First-principles data

hybrid DFT (HSE06) predicts that monoclinic CuGeF₄ in C2/c, no. 15 (at 3 GPa) has a maximum local spin moment of 0.824 μ_B.

DFT (r2SCAN) predicts that Fe5Pt3 in I-4m2 has a N(E) within ~0.2 eV of EF of 0.615 states/eV per atom, a spin polarisation of the electronic states near the Fermi level of -59.40 % and a maximum local spin moment of 3.255 μ_B.

DFT (PBEsol) predicts that K2NaYCl6 in R-3 (-1.5% biaxial strain in the (0001) plane) has a median of the energy distribution of optical transitions of 9.229 eV, a ΔE vs. the undeformed cell of 1.946 meV atom⁻¹ and a ⟨σ∥⟩ (tension positive) of -0.544 GPa.

DFT (PBEsol) predicts that monoclinic TiCaP₂O₈ in C2/m, no. 12 (remark: doubtful) has a hole effective mass (harmonic mean over directions) of 3.405 m₀.

vdW-DF-C09 predicts that triclinic Sn₄SiCGe₄ in P1, no. 1 (+1% biaxial strain in the (001) plane, other dimensions held) has a calculated band gap of 0.00 eV.

MACE-MPA-0 (machine-learned potential) gives orthorhombic Sn₂Pb₅Te₇ in Immm, no. 71 (Immm order with 29% unlike pairs) an energy difference ΔE with respect to the Immm arrangement having 48% dissimilar-atom pairs of 0.649 meV atom⁻¹.

HSEsol predicts that orthorhombic Pd₃Rh in Pmmn, no. 59 (remark: doubtful) has a cell volume per atom of 14.3 Å3/atom.

MACE-MPA-0 (machine-learned potential) predicts that orthorhombic TaYN₂O in Ima2, no. 46 has a K0 of 188 GPa.

DFT (PBEsol) predicts that monoclinic Al₄FeMnMo₆C₄ in Cm, no. 8 (+0.8% uniaxial strain along [010]) has a magnetic moment of 0.14 μB per atom.

PBEsol+D3(BJ) gives monoclinic AlInCu₄ in C2/m, no. 12 (remark: doubtful: it includes the strain energy of another functional's geometry) an enthalpy of formation of -0.07 eV/atom.

DFT (r2SCAN) gives CoRuAl6 in R3m a calculated band gap of 0.00 eV.

DFT (r2SCAN) predicts that Cu4FeAl5 in P4/mmm has a cell volume per atom of 12.6 Å3/atom.